DFT results

Within OFR2, Zr<sub>5</sub>Al<sub>2</sub>C<sub>2</sub>N in R-3m (remark: doubtful: it includes the strain energy of another functional's geometry) is found to have a formation energy of -1.02 eV/atom. MgPb<sub>3</sub>S<sub>4</sub> in C2/m was studied in AK13, where its mean electron effective mass equals 0.39 m_e.